[SCAN] Rb₂SrCaP₂ (space group P4̄m2, no. 115): computed band gap Eg = 1.7 eV
[SevenNet-l3i5 (machine-learned potential)] ZrTiNb4Cd2 (space group Pmmm), 2 + 2 superlattice: isotropic shear modulus μ (Hill approximation) = 27.58 GPa, E_VRH = 77.80 GPa, Poisson's ratio (Hill) = 0.411, longitudinal sound speed in the polycrystalline material = 4.791 km/s, isotropic aggregate VS = 1.866 km/s, Debye temperature derived from elastic moduli = 234.9 K
[r²SCAN] MgZrCo₂Ni₂ (space group Imm2, no. 44), 1 + 1 superlattice (remark: doubtful): volume = 13 Å^3/atom
[WC] MnMoIr₆ (space group P6̄m2, no. 187), 1 + 1 superlattice: DOS within ~0.4 eV of EF = 0.813 states/eV per atom, spin polarization near EF = 37.45 %, highest spin magnetic moment among all atomic sites = 2.572 Bohr magnetons
[HSE06] LiCoIrSi (space group F4̄3m, no. 216), 1 + 1 superlattice: DOS within ~0.4 eV of EF = 0.213 states/eV per atom, isotropic shear modulus μ (Hill approximation) = 135.9 GPa, E_VRH = 339.0 GPa, ω_max(Γ) of the simulation cell = 549.2 cm^-1, Poisson's ratio (Hill) = 0.247, longitudinal sound speed in the polycrystalline material = 6.105 km/s
[GGA-PBEsol] Ta₂Zr₂In₂AlGa (space group P4mm, no. 99), 1 + 1 superlattice: single-crystal elastic constant C33 = 200.8 GPa, single-crystal elastic constant C44 = 90.07 GPa, Poisson's ratio (Hill) = 0.303, longitudinal sound speed in the polycrystalline material = 4.632 km/s, isotropic aggregate VS = 2.461 km/s, Debye temperature derived from elastic moduli = 309.0 K
[GGA-PBEsol] La2ZnCdSi2 (space group Pc), 2 + 2 superlattice: volume = 23 Å^3/atom
[r²SCAN] NbRuO₄ (space group Cmmm, no. 65), 1 + 1 superlattice: E_form = -2.1 eV/atom
[HISS] VSe₂H, 2D slab, two layers, turned 180°, Se over H: computed min. direct gap = 2.838 eV
[r²SCAN+D3(BJ)] NbVSe₄ (space group R3m, no. 160), 1 + 1 superlattice: ρ = 6.050 g/cm3, mean nearest-neighbor separation = 2.548 Å, cell parameter a = 3.419 Å, unit-cell parameter c = 37.38 Å, mean nearest-neighbour (NN) distance of vanadium for a coordination number of 6 = 2.511 Å, mean nearest-neighbour (NN) distance of niobium for a coordination number of 6 = 2.587 Å
[LAK] Fe2CoAl2Ga2 (space group Fmmm), 1 + 1 superlattice (remark: doubtful: it includes the strain energy of another functional's geometry): E_form = 0.1 eV/atom
[HSE06] B2AsP (space group P-4m2), 3 + 3 superlattice: ρ = 4.225 g/cm3, mean nearest-neighbor separation = 2.004 Å, cell parameter a = 3.283 Å, unit-cell parameter c = 13.95 Å, mean nearest-neighbour (NN) distance of phosphorus for a coordination number of 4 = 1.983 Å, mean nearest-neighbour (NN) distance of arsenic for a coordination number of 4 = 2.041 Å